DFT results

Crystal, Symmetry, Case, Method, Remark, net spin moment [Bohr magnetons per atom], observed
Fe3Al2B2, Cmmm, "(110) surface, 14.2 Å film", r2SCAN, -, 0.5, -
Sr2Mn2SnO8, C2/m, "(110) surface, 5.2 Å film", r2SCAN, -, 0.5, -
Pt4Ni5 intermetallic, "I4/mmm, no. 139", "(100) facet, 15.6 Å thick layer", PBEsol, -, 0.5, -
Cs2IrClBr5, "I4mm, no. 107", -, SCAN+rVV10, -, 0.1, -
Fe3AlGe (iron aluminum germanide), -, "film with its surfaces parallel to the (10-11) planes, ca. 8 Å thick, in the ordered crystal's own setting, outermost Al sites occupied by Ga", PBEsol, -, 1.0, -
FeMoCo16 intermetallic, "C2/m, no. 12", -, PBEsol, -, 1.3, -
EuHfS3 (europium hafnium sulfide), "Pnma, no. 62", -, HISS, -, 1.4, -
Rh4Co intermetallic, "I4/m, no. 87", "(110) facet, 4.2 Å thick layer", EV93, -, 1.3, -
Cu2NiO3 (copper nickel oxide), "Pmmn, no. 59", "(010) facet, 4.7 Å thick layer", LDA, not the ground state; doubtful, 0.0, -
Ta2RuFe3 intermetallic, "P6_3/mmc, no. 194", "(10-10) facet, 4.1 Å thick layer", HSE06, -, 1.4, -
Co3PdNi6 intermetallic, "P2_1/m, no. 11", "(010) facet, 7.0 Å thick layer", N12, -, 0.9, -
CrAsTe (100), "Pca2_1, no. 29", 9.4 Å thick layer, HSE06, -, 1.0, -
CrRh2 intermetallic, "I4_1/amd, no. 141", "(001) facet, 22.6 Å thick layer", vdW-DF, -, 0.5, -
BaCoSeSO8, "Cm, no. 8", -, B3PW91, -, 0.2, -
YTiF6 (yttrium titanium fluoride), "Fm-3m, no. 225", -, PBEsol, -, 0.1, -
β-erbium disilicate, -, -, mTASK, -, 0.5, -
Mn3Co5Ni2 intermetallic, "P4/mmm, no. 123", "(110) facet, 3.4 Å thick layer", BEEF-vdW, not the ground state, 2.2, -
praseodymium cuprate (Pr2CuO4), "I4/mmm, no. 139", -, PBEsol, -, 0.5, -
MgNiN (magnesium nickel nitride), "P4/mmm, no. 123", -, LDA, doubtful, 0.0, -
Fe4Co3Pd intermetallic, "I4/mmm, no. 139", "(100) facet, 9.6 Å thick layer", HISS, -, 2.3, -
ZrMnPt2, I-4m2, "(100) surface, 3.9 Å film", r2SCAN, -, 1.2, -
VTiSi4 (vanadium titanium silicide), "F222, no. 22", "(110) facet, 6.0 Å thick layer", PBEsol, -, 0.2, -
orthorhombic bismuth ferrite, -, -, r2SCAN, not the ground state, 1.0, "BiFeO3 (perovskite): saturation moment per atom = 0.01 μB (in a saturating field, 5 K, weak ferromagnetism of canted antiferromagnet, epitaxial film, SQUID magnetometry)"
VAlO3, P21/m, "(100) surface, 4.9 Å film", HSE06, not the ground state, 0.4, -
Fe2SN3, Pm, -, MS1, -, 0.1, -
double perovskite Sr2InReO6 (010), -, 8.6 Å thick layer, BLYP, -, 0.2, -
Ag3Co3Al2 intermetallic, "Pm, no. 6", -, HSEsol, -, 0.6, -
RhCo2Pt, I-4m2, -, PBEsol, -, 1.1, -
Fe2Co intermetallic, "I4/mmm, no. 139", "(110) facet, 5.9 Å thick layer", HSE06, "doubtful: the cells may be in different spin or electronic states, so their differences needn't come from the stated change", 2.6, -
CoPt2 intermetallic, "P-62m, no. 189", "(10-10) facet, 18.9 Å thick layer", r2SCAN, -, 1.0, -
MnBr2, P63mc, "sheet, 3 layers", HSE06, -, 1.7, -
Ba2SrIrO6 (barium strontium iridium oxide), "C2/m, no. 12", -, PBEsol+SOC, -, 0.2, -